When a V_{N}⁰ center in U3ThMnN8 (I4mm) is calculated with r2SCAN meta-GGA, the change of the net moment by a vacancy is 2.11 μB.
We ran r2SCAN meta-GGA on a V_{Ir}⁰ center in Al17Ir19Si25 (I-4m2) and found that its change of the net moment by a vacancy is 0.00 μB.
We ran r2SCAN meta-GGA on a V_{O}⁰ center in Mo8Ni7LiO32 (P2) and found that its change of the net moment by a vacancy is 1.04 μB.
When a neutral Ag vacancy in TlAg2AlS4 (I-4) is calculated with r2SCAN+rVV10, the change of the net moment by a vacancy is 0.00 μB.
We ran r2SCAN meta-GGA on a V_{O}⁰ center in WNb38O40 (P4) and found that its change of the net moment by a vacancy is 0.00 μB.
When a neutral Ag vacancy in Ag4Mg14InSbTe20 (I-4) is calculated with r2SCAN+rVV10, the change of the net moment by a vacancy is 0.00 μB.
We ran r2SCAN meta-GGA on a V_{Al}⁰ center in layered α-lithium aluminate and found that its change of the net moment by a vacancy is 3 μB.
We ran r2SCAN meta-GGA on a V_{O}⁰ center in TaScCd2O6 (P2_1/c) and found that its change of the net moment by a vacancy is 0.00 μB.